Simulation summary

Q: What does DD-PBE0 give for SnTi2PbO6 [Amm2, #38] (+3.6% biaxial strain parallel to (001), zero out-of-plane strain)?
A: The calculated VBM–CBM gap is 2.74 eV.

Q: What does HSE06 give for Cu3PtCa2 [R-3m, #166]?
A: The calculated VBM–CBM gap is 0.00 eV.

Q: What does HSE06 give for Ga4PN2Sb [R3m] (remark: doubtful: the cells may differ in a second way, such as a distortion that only some of them made, so their differences needn't come from the stated change)?
A: The calculated VBM–CBM gap is 0.00 eV.

Q: What does DD-RSH-CAM give for CdK2SiTe4 [I-42m, #121]?
A: The calculated VBM–CBM gap is 2.24 eV.

Q: What does HSE06+D3(BJ) give for ZrMoS4 [Pm] (-1.5% biaxial strain in the (001) plane)?
A: The calculated VBM–CBM gap is 0.00 eV.

Q: What does GW (G₀W₀@r2SCAN) give for kutnahorite (MnCaC2O6)?
A: The calculated VBM–CBM gap is 6.54 eV.

Q: What does rVV10 give for TeAsCl [P6_3mc, #186]?
A: The calculated VBM–CBM gap is 0.83 eV.

Task: estimate the SG4 result for ordered Al0.5In0.25Ga0.25 [P4/mmm, #123].
Answer: calculated VBM–CBM gap 0.00 eV